Calculated properties

| compound | case | method | remark | log10 of the reaction rate per free site (s⁻¹) from the gas at 1 Torr and 25 °C | log10 of the reaction rate per free site (s⁻¹) from the gas at 1 Torr and 250 °C | log10 of the reaction rate per free site (s⁻¹) from the gas at 1 Torr and 600 °C | log10 of the surface reaction rate constant in s⁻¹ at 25 °C, from the adsorbed state | log10 of the surface reaction rate constant in s⁻¹ at 250 °C, from the adsorbed state | log10 of the surface reaction rate constant in s⁻¹ at 600 °C, from the adsorbed state |
|---|---|---|---|---|---|---|---|---|---|
| amorphous SiO2 with 4.1 F per nm² | etch step (*O)2SiF2 + CF3(g) → (*O)SiF2(CF3) + *O• (CF3• breaking the Si-O back bond, from the Si side; once the site has reacted with 1 HF), at a site where one Si atom starts bonded to F at 1.56, F at 1.57, O at 1.60, O at 1.60 Å, 1.45 nm² cell | transition-state theory on r2SCAN+rVV10 | this method missed its lab check on barriers; one patch of a glass that a learned potential made; one site of one small amorphous model; semilocal DFT tends to lower or remove radicals' barriers; the surface is metastable, as it has a lower form | -37.7 | -20.7 | -11.4 | -31.3 | -12.8 | -3.0 |